First-principles data

Q: What does r²SCAN with half a core hole give for an O atom (of a hydroxyl; neighbours Ga at 1.95 Å (which has 4 O), Zn at 2.07 Å (5 O), Zn at 2.36 Å (5 O); H at 0.968 Å; 0.97 Å from the defect) at interstitial H (charge +1; as a hydroxyl; nearest metals Ga at 2.3 Å, Zn at 2.6 Å, Zn at 2.9 Å, Zn at 3.6 Å and Zn at 3.6 Å) in low-density a-InGaZnO4 (ρ = 5.53 g/cm³) (remark: such values missed their lab check; a learned potential made the glass; includes a lasting rearrangement of the glass)?
A: The O K-edge onset energy relative to that of the same atom in the defect-free cell is 2.16 eV and the O K-edge XAS centroid shift vs. the same atom in the defect-free structure is 1.09 eV.